According to rev-vdW-DF2, the reaction Ru(EtCp)(dmpd)* + H* → Ru(dmpd)* + EtCpH* on Ru(10-11) (EtCpH: 1-ethylcyclopentadiene, dmpd: 2,4-dimethylpentadienyl) (remark: this method puts whole depositions too far uphill) has a reaction energy with each species adsorbed separately of -2.81 eV.

According to r²SCAN on PBEsol geometries, randomly distributed Co_Cu substitutional defects in Cu in Fm-3m, cubic (c = 12.0/100 per lattice site, FM starting guess) (remark: from only two cells; this functional tends to overestimate metals' moments) has an average magnitude of the atomic magnetic moments of 0.22 μB and a maximum magnitude of the on-site magnetic moment of 1.85 μB.